Crystal, Symmetry, System, experiment, Theory, Remark, Work function [eV]
PtTe, R-3m, "(11-20) surface, thickness t = 5.9 Å", -, WC, -, 4.59
WN, P6_3mc, "(10-10) surface, thickness t = 5.0 Å", WN (phase not stated): work function = 5 eV (capacitor top electrode material), DFT (PBEsol), -, 4.98
ZrTi2, P-6m2, "(11-20) surface, thickness t = 4.7 Å", -, DFT (r2SCAN), -, 3.45
MoTe2, -, sheet, -, revPBE, -, 4.49
RhAsI, P3m1, "two-dimensional crystal, number of layers: 2", -, DFT (LDA), doubtful, 4.78
Ti2SeS, P-6m2, "(11-20) surface, thickness t = 11.5 Å", -, DFT (PBEsol), -, 3.81
FeCl2, R-3m, "sheet, 4 layers", -, rev-vdW-DF2, -, 5.69
TiW, Cmmm, "(100) surface, 6.3 Å film", -, DFT (PBEsol), -, 3.88
CaCd3, Pm-3m, "(111) surface, thickness t = 5.3 Å", -, DFT (r2SCAN), -, 3.59
PbSb2Te4, -, "Ag(Pb) defect in a sheet, substitution level 1/4", -, DFT (PBEsol), -, 4.94
ScVB2, Pmn2_1, "(100) surface, thickness t = 7.6 Å", -, DFT (PBEsol), -, 3.63
ScTaRu2, Fm-3m, "(110) surface, thickness t = 4.4 Å", -, DFT (LDA), -, 3.96
Sn2GeSi, Cm, "(010) surface, thickness t = 8.2 Å", -, DFT (LDA), -, 4.55
NbP, I4_1md, "(100) surface, thickness t = 8.4 Å", -, DFT (PBE), -, 4.61
LiPd2Cu, Fm-3m, "(110) surface, thickness t = 8.5 Å", -, DFT (PBE), -, 4.46
WMoC, Pna2_1, "(010) surface, thickness t = 6.1 Å", -, optB88-vdW, -, 4.44